At the transition-state theory on r2SCAN+rVV10 level, tricarbonyl(2,3-dimethylbutadiene)ruthenium adsorbed on a-Al2O3 (7.2 OH/nm²) (1.11 nm² cell) (remark: not checked against measurements; one patch of a glass that a learned potential made; the slab has a lower form) shows a molecular desorption activation energy from the local Arrhenius slope at 250 °C of 0.86 eV, a log10 of the attempt frequency for molecular desorption in s⁻¹ at 250 °C of 18.2, a log10 of the molecular desorption rate constant in s⁻¹ at 150 °C of 7.9, a log10 of the molecular desorption rate constant in s⁻¹ at 250 °C of 9.9, a log10 of the molecular desorption rate constant in s⁻¹ at 350 °C of 11.2 and a log10 of the molecular desorption rate constant in s⁻¹ at 450 °C of 12.1.

At the transition-state theory on optB88-vdW//r2SCAN+rVV10 level, tricarbonyl(trimethylenemethane)ruthenium adsorbed on a full inhibitor layer of N,N-dimethylaniline (bound by PhNMe2 → C8H10N* + ½ H2; 1.9 per nm²), less one molecule per cell, on bare Ru(0001) surface (1.57 nm² cell) (remark: not checked against measurements; with estimated vibrations) shows a molecular desorption activation energy from the local Arrhenius slope at 250 °C of 0.79 eV, a log10 of the molecular desorption rate constant in s⁻¹ at 150 °C of 8.7, a log10 of the molecular desorption rate constant in s⁻¹ at 250 °C of 10.5 and a log10 of the molecular desorption rate constant in s⁻¹ at 350 °C of 11.8.

According to transition-state theory on optB88-vdW//r2SCAN+rVV10, MoCl5 adsorbed on a full inhibitor layer of C6H6 (bound by C6H6 → C6H5* + ½ H2; 2.7 per nm²) on bare W(110) surface (1.48 nm² cell) (remark: not checked against measurements; each molecule is taken to wait as the bound ion; it binds more strongly between the inhibitors; the adsorbed precursor is ionized, so this holds only at about one per cell; with estimated vibrations) has a molecular desorption activation energy from the local Arrhenius slope at 400 °C of 1.55 eV, a log10 of the molecular desorption rate constant in s⁻¹ at 250 °C of 1.9, a log10 of the molecular desorption rate constant in s⁻¹ at 400 °C of 5.3 and a log10 of the molecular desorption rate constant in s⁻¹ at 550 °C of 7.3.

At the transition-state theory on r2SCAN+rVV10 level, bis(ethylbenzene)molybdenum adsorbed on a full inhibitor layer of (dimethylamino)trimethylsilane (bound by SiMe3(NMe2) + H* → SiC3H9* + C2H7N; 2.8 per nm²), less one molecule per cell, on a-SiO2 (4.1 OH/nm²) (1.45 nm² cell) (remark: not checked against measurements; one patch of a glass that a learned potential made; the slab has a lower form; with estimated vibrations) shows a molecular desorption activation energy from the local Arrhenius slope at 250 °C of 0.75 eV, a log10 of the attempt frequency for molecular desorption in s⁻¹ at 250 °C of 18.4, a log10 of the molecular desorption rate constant in s⁻¹ at 150 °C of 9.4, a log10 of the molecular desorption rate constant in s⁻¹ at 250 °C of 11.2 and a log10 of the molecular desorption rate constant in s⁻¹ at 350 °C of 12.3.

According to transition-state theory on r2SCAN+rVV10, bis(ethylbenzene)molybdenum adsorbed on a full inhibitor layer of butanethiol (bound by BuSH → C4H9S* + ½ H2; 5.6 per nm²), less one molecule per cell, on bare TiN(100) (1.78 nm² cell) (remark: not checked against measurements; a structure isn't fully relaxed; its electronic state is in doubt; the reference layer relaxed to a lower form; with estimated vibrations) has a molecular desorption activation energy from the local Arrhenius slope at 250 °C of 0.61 eV, a log10 of the attempt frequency for molecular desorption in s⁻¹ at 250 °C of 18.4, a log10 of the molecular desorption rate constant in s⁻¹ at 150 °C of 11.2 and a log10 of the molecular desorption rate constant in s⁻¹ at 250 °C of 12.6.

At the transition-state theory on optB88-vdW//r2SCAN+rVV10 level, bis(acetylacetonato)dicarbonylruthenium adsorbed on amorphous WO3 with 4.1 OH per nm² (a model of tungsten's native oxide) (1.46 nm² cell) (remark: not checked against measurements; one patch of a glass that a learned potential made) shows a molecular desorption activation energy from the local Arrhenius slope at 250 °C of 1.40 eV, a log10 of the molecular desorption rate constant in s⁻¹ at 150 °C of 3.6, a log10 of the molecular desorption rate constant in s⁻¹ at 250 °C of 6.8, a log10 of the molecular desorption rate constant in s⁻¹ at 350 °C of 9.0 and a log10 of the molecular desorption rate constant in s⁻¹ at 450 °C of 10.5.

According to transition-state theory on rev-vdW-DF2//r2SCAN+rVV10, MoCl5 adsorbed on a full inhibitor layer of (dimethylamino)trimethylsilane (bound by SiMe3(NMe2) → SiC5H14N* + ½ H2; 2.0 per nm²) on bare Mo(110) surface (1.54 nm² cell) (remark: not checked against measurements; the inhibitors move aside, over an unknown barrier; with estimated vibrations) has a molecular desorption activation energy from the local Arrhenius slope at 400 °C of 2.80 eV, a log10 of the molecular desorption rate constant in s⁻¹ at 250 °C of -9.0, a log10 of the molecular desorption rate constant in s⁻¹ at 400 °C of -2.9 and a log10 of the molecular desorption rate constant in s⁻¹ at 550 °C of 0.9.

According to transition-state theory on HSE06-D3(BJ)//r2SCAN+rVV10, bis(ethylcyclopentadienyl)ruthenium adsorbed on a full inhibitor layer of bis(dimethylamino)dimethylsilane (bound by SiMe2(NMe2)2 + H* → SiC4H12N* + C2H7N; 2.0 per nm²), less one molecule per cell, on beta-Si3N4 (0001) with 6.0 OH and 6.0 NH groups per nm² (1.50 nm² cell) (remark: not checked against measurements; the slab has a lower form; with estimated vibrations) has a molecular desorption activation energy from the local Arrhenius slope at 250 °C of 1.10 eV, a log10 of the molecular desorption rate constant in s⁻¹ at 150 °C of 5.1, a log10 of the molecular desorption rate constant in s⁻¹ at 250 °C of 7.6 and a log10 of the molecular desorption rate constant in s⁻¹ at 350 °C of 9.3.

At the transition-state theory on optB88-vdW//r2SCAN+rVV10 level, bis(ethylcyclopentadienyl)ruthenium adsorbed on a full inhibitor layer of butanethiol (bound by BuSH + OH* → C4H9S* + H2O; 2.7 per nm²), less one molecule per cell, on amorphous TiO2 with 4.1 OH per nm² (1.46 nm² cell) (remark: not checked against measurements; one patch of a glass that a learned potential made; with estimated vibrations) shows a molecular desorption activation energy from the local Arrhenius slope at 250 °C of 0.98 eV, a log10 of the molecular desorption rate constant in s⁻¹ at 150 °C of 6.6, a log10 of the molecular desorption rate constant in s⁻¹ at 250 °C of 8.8 and a log10 of the molecular desorption rate constant in s⁻¹ at 350 °C of 10.3.

At the transition-state theory on r2SCAN+rVV10 level, tetrakis(ethylmethylamido)hafnium adsorbed on a full inhibitor layer of butylphosphonic acid (bound by BuPO3H2 + OH* → PC4H10O3* + H2O; 3.3 per nm²), less one molecule per cell, on a-HfO2 (6.7 OH/nm²) (1.19 nm² cell) (remark: not checked against measurements; one patch of a glass that a learned potential made; with estimated vibrations) shows a molecular desorption activation energy from the local Arrhenius slope at 250 °C of 1.32 eV, a log10 of the attempt frequency for molecular desorption in s⁻¹ at 250 °C of 20.4, a log10 of the molecular desorption rate constant in s⁻¹ at 150 °C of 4.7, a log10 of the molecular desorption rate constant in s⁻¹ at 250 °C of 7.7 and a log10 of the molecular desorption rate constant in s⁻¹ at 350 °C of 9.7.